- an isolated pair of neutral Mn and Lu atoms, lowest electronic state found, spin-unrestricted: scalar-relativistic Hartree-Fock (remark: unlike r2SCAN's) net number of unpaired spins at a separation of 0.35 Å 0.00, net number of unpaired spins at a separation of 1.2 Å 2, net number of unpaired spins at a separation of 1.3 Å 2, net number of unpaired spins at a separation of 1.4 Å 4, net number of unpaired spins at a separation of 1.5 Å 4, net number of unpaired spins at a separation of 1.6 Å 4
- Be + Zr system (two neutral atoms in free space), lowest unrestricted SCF solution located: scalar-relativistic LDA (remark: unlike r2SCAN's) net number of unpaired spins at a separation of 0.1 Å 2, net number of unpaired spins at a separation of 0.2 Å 2, net number of unpaired spins at a separation of 0.4 Å 0.00, net number of unpaired spins at a separation of 1.8 Å 2
- Li + Re system (two neutral atoms in free space), lowest unrestricted SCF solution located: scalar-relativistic r2SCAN net number of unpaired spins at a separation of 2.2 Å 4
- an isolated pair of neutral Sc and Mn atoms, lowest electronic state found, spin-unrestricted: scalar-relativistic r2SCAN net number of unpaired spins at a separation of 0.2 Å 2, net number of unpaired spins at a separation of 0.25 Å 2, net number of unpaired spins at a separation of 0.3 Å 2, net number of unpaired spins at a separation of 0.35 Å 2, net number of unpaired spins at a separation of 0.4 Å 2, net number of unpaired spins at a separation of 0.45 Å 2
- Se + Y system (two neutral atoms in free space), lowest unrestricted SCF solution located: scalar-relativistic CCSD(T) (remark: unlike r2SCAN's) net number of unpaired spins at a separation of 1.4 Å 1, net number of unpaired spins at a separation of 1.5 Å 1
- Mg + Ti system (two neutral atoms in free space), lowest unrestricted SCF solution located: scalar-relativistic MP2 (remark: unlike r2SCAN's) net number of unpaired spins at a separation of 1.4 Å 0.00, net number of unpaired spins at a separation of 1.5 Å 0.00, net number of unpaired spins at a separation of 1.6 Å 0.00, net number of unpaired spins at a separation of 1.8 Å 0.00
- an isolated pair of neutral Br and Hf atoms, lowest electronic state found, spin-unrestricted: scalar-relativistic r2SCAN net number of unpaired spins at a separation of 0.8 Å 1, net number of unpaired spins at a separation of 0.9 Å 1, net number of unpaired spins at a separation of 1 Å 1, net number of unpaired spins at a separation of 1.1 Å 1, net number of unpaired spins at a separation of 1.2 Å 3, net number of unpaired spins at a separation of 1.3 Å 3
- free pair of neutral germanium atoms, lowest unrestricted SCF solution located: scalar-relativistic PBE0 (remark: unlike r2SCAN's) net number of unpaired spins at a separation of 0.5 Å 0.00
- H + La system (two neutral atoms in free space), lowest unrestricted SCF solution located: scalar-relativistic CCSD(T) (remark: less sure, as one determinant describes the pair poorly; unlike r2SCAN's) net number of unpaired spins at a separation of 0.125 Å 0.00
- He + Kr system (two neutral atoms in free space), lowest unrestricted SCF solution located: scalar-relativistic r2SCAN net number of unpaired spins at a separation of 1 Å 0.00, net number of unpaired spins at a separation of 1.1 Å 0.00, net number of unpaired spins at a separation of 1.2 Å 0.00, net number of unpaired spins at a separation of 1.3 Å 0.00, net number of unpaired spins at a separation of 1.4 Å 0.00, net number of unpaired spins at a separation of 1.5 Å 0.00
- Sr + Lu system (two neutral atoms in free space), lowest unrestricted SCF solution located: scalar-relativistic r2SCAN net number of unpaired spins at a separation of 0.35 Å 1, net number of unpaired spins at a separation of 0.4 Å 1, net number of unpaired spins at a separation of 0.45 Å 3, net number of unpaired spins at a separation of 0.5 Å 3, net number of unpaired spins at a separation of 0.6 Å 3, net number of unpaired spins at a separation of 0.7 Å 3
- free pair of neutral magnesium atoms, lowest unrestricted SCF solution located: scalar-relativistic r2SCAN net number of unpaired spins at a separation of 0.8 Å 2, net number of unpaired spins at a separation of 0.9 Å 2, net number of unpaired spins at a separation of 1 Å 2, net number of unpaired spins at a separation of 1.1 Å 2, net number of unpaired spins at a separation of 1.2 Å 2, net number of unpaired spins at a separation of 1.3 Å 2
- K + La system (two neutral atoms in free space), lowest unrestricted SCF solution located: scalar-relativistic r2SCAN net number of unpaired spins at a separation of 1.4 Å 4, net number of unpaired spins at a separation of 1.8 Å 2, net number of unpaired spins at a separation of 2 Å 2, net number of unpaired spins at a separation of 2.2 Å 2, net number of unpaired spins at a separation of 2.4 Å 2, net number of unpaired spins at a separation of 2.6 Å 2
- B + Sc system (two neutral atoms in free space), lowest unrestricted SCF solution located: scalar-relativistic r2SCAN net number of unpaired spins at a separation of 0.8 Å 0.00, net number of unpaired spins at a separation of 0.9 Å 0.00, net number of unpaired spins at a separation of 1 Å 0.00, net number of unpaired spins at a separation of 1.1 Å 0.00, net number of unpaired spins at a separation of 1.2 Å 0.00, net number of unpaired spins at a separation of 1.3 Å 0.00
- Cr + Rh system (two neutral atoms in free space), lowest unrestricted SCF solution located: scalar-relativistic MP2 (remark: less sure, as one determinant describes the pair poorly; unlike r2SCAN's) net number of unpaired spins at a separation of 1.6 Å 1, net number of unpaired spins at a separation of 1.8 Å 1, net number of unpaired spins at a separation of 2 Å 5
- Mg + Re system (two neutral atoms in free space), lowest unrestricted SCF solution located: scalar-relativistic MP2 (remark: unlike r2SCAN's) net number of unpaired spins at a separation of 1 Å 3, net number of unpaired spins at a separation of 2 Å 5
- Ga + Se system (two neutral atoms in free space), lowest unrestricted SCF solution located: scalar-relativistic r2SCAN net number of unpaired spins at a separation of 0.25 Å 1, net number of unpaired spins at a separation of 0.3 Å 1, net number of unpaired spins at a separation of 0.35 Å 1, net number of unpaired spins at a separation of 0.4 Å 1, net number of unpaired spins at a separation of 0.45 Å 3, net number of unpaired spins at a separation of 0.5 Å 1
- an isolated pair of neutral B and Br atoms, lowest electronic state found, spin-unrestricted: scalar-relativistic r2SCAN net number of unpaired spins at a separation of 0.125 Å 2, net number of unpaired spins at a separation of 0.15 Å 2, net number of unpaired spins at a separation of 0.2 Å 2, net number of unpaired spins at a separation of 0.25 Å 2, net number of unpaired spins at a separation of 0.3 Å 2, net number of unpaired spins at a separation of 0.35 Å 2
- P + Ar system (two neutral atoms in free space), lowest unrestricted SCF solution located: scalar-relativistic r2SCAN net number of unpaired spins at a separation of 2.8 Å 3, net number of unpaired spins at a separation of 3 Å 3, net number of unpaired spins at a separation of 3.25 Å 3, net number of unpaired spins at a separation of 3.5 Å 3
- F + Cl system (two neutral atoms in free space), lowest unrestricted SCF solution located: scalar-relativistic Hartree-Fock (remark: unlike r2SCAN's) net number of unpaired spins at a separation of 0.15 Å 0.00, net number of unpaired spins at a separation of 0.2 Å 0.00, net number of unpaired spins at a separation of 0.25 Å 0.00
- Y + In system (two neutral atoms in free space), lowest unrestricted SCF solution located: scalar-relativistic CCSD(T) (remark: unlike r2SCAN's) net number of unpaired spins at a separation of 1.8 Å 0.00
- Cr + Ru system (two neutral atoms in free space), lowest unrestricted SCF solution located: scalar-relativistic r2SCAN net number of unpaired spins at a separation of 0.25 Å 0.00, net number of unpaired spins at a separation of 0.3 Å 0.00, net number of unpaired spins at a separation of 0.35 Å 0.00, net number of unpaired spins at a separation of 0.4 Å 0.00, net number of unpaired spins at a separation of 0.45 Å 0.00, net number of unpaired spins at a separation of 0.5 Å 2
- B + P system (two neutral atoms in free space), lowest unrestricted SCF solution located: scalar-relativistic r2SCAN net number of unpaired spins at a separation of 0.07 Å 2, net number of unpaired spins at a separation of 0.1 Å 2, net number of unpaired spins at a separation of 0.125 Å 2, net number of unpaired spins at a separation of 0.2 Å 0.00, net number of unpaired spins at a separation of 0.25 Å 0.00, net number of unpaired spins at a separation of 0.3 Å 0.00
- an isolated pair of neutral V and Ta atoms, lowest electronic state found, spin-unrestricted: scalar-relativistic r2SCAN (remark: spin-contaminated, so the true ground state's may differ) net number of unpaired spins at a separation of 1.8 Å 0.00, net number of unpaired spins at a separation of 2 Å 0.00